{"formula": "α-cristobalite SiO2(101) with 4.9 single silanols per nm²", "case": "band of the O-H stretch of hydrogen-bonded OH bonded to Si (the higher in wavenumber of 2 such; one mode per cell) at the reacting site after the step O-SiMe3* + SiH2(NEt2)2 → O-SiH2(NEt2)* + SiMe3(NEt2) (earlier: SiMe3(NMe2) binds at O-H and loses NMe2 as HNMe2), 1.6 nm² cell", "xc": "r²SCAN+rVV10", "remark": "not checked against measurements; the product may have lower forms", "absolute IR intensity A per cell (E-field perpendicular to the surface) [km/mol]": 20}
{"formula": "(2×1) Si(001) with H termination everywhere else", "case": "band of the antisymmetric deformation of GeH3 bonded to Ge (2 modes per cell) at the reacting site after the step Ge2H6(g) → Ge2H5* + H* (at the two atoms of one dimer (bare Ge and bare Ge)), cell area 2.4 nm²", "xc": "GGA-PBEsol", "remark": "not checked against measurements; the product may have lower forms", "absolute IR intensity A per cell (E-field perpendicular to the surface) [km/mol]": 11}
{"formula": "(0001) face of beta-Si3N4 carrying 6.0 NH2 sites and 6.0 NH sites per nm²", "case": "band of the bend of NH bonded to two Si (2 modes per cell) at the reacting site before the step N-H* + SiCl4 → N-SiCl3* + HCl, cell area 1.5 nm²", "xc": "GGA-PBEsol", "remark": "not checked against measurements", "absolute IR intensity A per cell (E-field perpendicular to the surface) [km/mol]": 17}
{"formula": "amorphous InGaZnO4 with 6.9 OH/nm²", "case": "band of the Ga-O stretch of OH bonded to Ga (the higher in wavenumber of 2 such; one mode per cell) at the reacting site after the step O-ZrCl3* + H2O → O-ZrCl2(OH)* + HCl (earlier: ZrCl4 binds at O-H and loses Cl as HCl), cell area 1.2 nm²", "xc": "GGA-PBEsol", "remark": "not checked against measurements; one small patch, and a learned potential made the glass; other bonds also changed, which the equation doesn't show; the product may have lower forms; rough, from few k-points", "infrared band strength per cell, summed over the two in-plane axes [km/mol]": 250}